{"compound": "LiCuAl2O4", "space_group": "R-3m, No. 166", "system": "2 + 2 superlattice", "method": "DFT (LDA)", "remark": "doubtful: it includes the strain energy of another functional's geometry", "formation enthalpy [eV/atom]": -2.6}
{"compound": "Cd2MgZn3Te6", "space_group": "P1, No. 1", "method": "SevenNet-0 (machine-learned potential)", "formation enthalpy [eV/atom]": -0.6}
{"compound": "ScGa5N6", "space_group": "Cm", "method": "PET-OMAD-S (machine-learned potential)", "formation enthalpy [eV/atom]": -0.8}
{"compound": "BaSrBiAsO6", "space_group": "R3, No. 146", "method": "WC", "remark": "doubtful: it includes the strain energy of another functional's geometry", "formation enthalpy [eV/atom]": -2.0}
{"compound": "Pb3Zn2STe4", "space_group": "Cm, No. 8", "method": "DFT (LDA)", "remark": "doubtful: it includes the strain energy of another functional's geometry", "formation enthalpy [eV/atom]": -0.2}
{"compound": "RuCuAl6", "space_group": "Cmmm, No. 65", "method": "hybrid DFT (HSE06)", "remark": "doubtful: it includes the strain energy of another functional's geometry", "formation enthalpy [eV/atom]": -0.3}
{"compound": "Al5P4As", "space_group": "I-4m2", "method": "PET-OMAD-S+D3(BJ) (machine-learned potential)", "formation enthalpy [eV/atom]": -0.5}
{"compound": "K2B2ZrO6", "space_group": "R-3m, No. 166", "method": "DFT-PBEsol", "formation enthalpy [eV/atom]": -2.7}
{"compound": "PbSnS2", "space_group": "Amm2, No. 38", "method": "DFT (r2SCAN)", "remark": "doubtful: it includes the strain energy of another functional's geometry", "formation enthalpy [eV/atom]": -0.6}
{"compound": "In3Al2P2Sb3", "space_group": "R3m", "method": "LAK", "remark": "doubtful: it includes the strain energy of another functional's geometry", "formation enthalpy [eV/atom]": -0.3}
{"compound": "HfNbAl4", "space_group": "F-43m, No. 216", "method": "OFR2", "formation enthalpy [eV/atom]": -0.4}
{"compound": "ScPd2Ag", "space_group": "P4/mmm, No. 123", "method": "DFT (LDA)", "formation enthalpy [eV/atom]": -0.7}